DFT results

Calculations on a surface Hf atom (bonded to 6 O, and to F of the adsorbate; 1.6 Å below the adsorbate-free surface's top heavy atom) beside intact adsorbed SiF2 on hydroxylated monoclinic HfO2(-111), with 2.3 terminal OH and 2.3 bridging OH per nm² (coverage 0.76 per nm²) with r²SCAN+rVV10 yield a shortest Hf-O bond distance of 2.03 Å, a length of the longest hafnium–oxygen bond of 2.19 Å and a surface–adsorbate Hf–F bond length of 2.46 Å.